DFT results

Q: What does rev-vdW-DF2 give for Pt(cyclo[C(CH2)CHCHCHCH]) adsorbed on Si-terminated PtSi(011) (axes b < a < c)?
A: The shortest Pt–Si bond length between adsorbate and surface is 2.30 Å, the shortest platinum-platinum bond from adsorbate to surface is 2.81 Å, the shortest C–Si bond length between adsorbate and surface is 1.95 Å, the longest carbon-carbon bond length in the adsorbate is 1.49 Å and the longest intra-adsorbate Pt-C bond length is 2.40 Å.